Simulation summary

When ordered Sr₀.₅Ca₀.₅N₂ (#5) (uniaxial [010] strain of +2%) is calculated with TASK, the electronic DOS in a window of about ±0.2 eV centered on the Fermi energy is 0.441 states/eV per atom.

When LuTaN₂O (#26) is calculated with HSE06 hybrid DFT, the calculated bandgap is 2.54 eV.